Computed values

r2SCAN run on LaMnFeSi2 (space group I-4m2), (100) surface, 7.9 Å film finished: nearest-neighbor distance averaged over all atoms = 2.470 Å, slab thickness between the outermost nuclei = 6.171 Å, smallest interatomic separation = 2.290 Å